DFT results

[DFT-PBEsol] Pd2YLa in Fm-3m: B0 = 87 GPa
[DFT-PBEsol] DyKTe2 in R-3m: B0 = 28 GPa
[DFT-PBEsol] ordered Ta0.5Nb0.5W in Fm-3m: B0 = 259 GPa
[DFT-PBEsol] ordered Mg0.125Cd0.875S in P3m1: B0 = 61 GPa